Computed values

| formula | space group | system | theory | remark | result |
|---|---|---|---|---|---|
| isolated H atom on a single MoTe2 layer | - | - | transition-state theory on rev-vdW-DF2 with r2SCAN+rVV10's prefactor | the same calculation in r2SCAN+rVV10 missed its lab check on barriers; the program warned about an electronic state | jump rate per path along the easiest diffusion direction at 25 °C 1.1e-06 s⁻¹; jump rate per path along the easiest diffusion direction at 100 °C 0.0074 s⁻¹; jump rate per path along the easiest diffusion direction at 250 °C 180 s⁻¹; jump rate per path along the easiest diffusion direction at 400 °C 49000 s⁻¹ |
| bixbyite In2O3 | Ia-3 | Al on In's site next to Mg on In's site, charge 0, spin 1/2, on the In site with 6 O at a mean 2.18 Å and the In site with 6 O at a mean 2.19 Å, about C1 symmetry | PBEsol on HSE06 geometries | a lower, rearranged state exists | integrated spin density summed over all Al sites -0.01 electrons; integrated spin density summed over all In sites -0.01 electrons; integrated spin density summed over all Mg sites 0.00 electrons; integrated spin density summed over all O sites 1.02 electrons |